Q: What does revTPSS give for ZnCdSe2 in Pmn21 (remark: doubtful: it includes the strain energy of another functional's geometry)?
A: The mixing enthalpy with respect to P42/mnm ZnSe and P42/mnm CdSe is 19.40 meV atom⁻¹.

Q: What does B1WC give for ordered Zn0.25Cd0.75Se in #38 (remark: doubtful: it includes the strain energy of another functional's geometry)?
A: The mixing enthalpy with respect to P42/mnm ZnSe and P42/mnm CdSe is 12.53 meV atom⁻¹.